r2SCAN+D4 gives BiSbI6 (P312) a D_calc of 5.22 g cm⁻³ and a formation energy ΔEcp relative to the most competing phases of 4 meV per atom.